Calculated properties

Calculations on the band of the rock of CH3 bonded to C (mixed with the C-C stretch of CH3 bonded to C; the lower in wavenumber of 2 such; one mode per cell) at the reacting site after the step EtSH → SEt* + H* (EtSH dissociates at a bond to H) on bare tungsten (110) substrate (1.1 nm² cell) with r2SCAN+rVV10 (remark: such values missed their lab check in r2SCAN+rVV10; the product may have lower forms) yield a harmonic frequency ω of 965 cm^-1 and a harmonic band position after H → D exchange of 744 cm^-1.
Calculations on a surface Ti atom (bonded to 5 N, and to Co and C of the adsorbate; 0.3 Å above the adsorbate-free surface's top heavy atom) beside the adsorbed product of the step CoCp(CO)2 → Co(C5H5)(CO)* + CO* on clean (100) surface of TiN (coverage 0.86 per nm²) with r2SCAN ΔSCF on r2SCAN+rVV10 geometries (remark: its lab check passed, but had no case like this; its calibration, in a metal, may not carry over; the product may have lower forms) yield a BE(Ti 2p3/2) relative to the Fermi edge with single-line experimental calibration of 455.13 eV.